Calculated properties

Au-In-Sn compound Au<sub>6</sub>InSn [P-6m2] / LAK / DOS within ~0.2 eV of E<sub>F</sub> 0.315 states/eV per atom
PdNb2Te6 [C2/m], -4.5% uniaxial strain along [010] / r2SCAN / DOS within ~0.2 eV of E<sub>F</sub> 0.207 states/eV per atom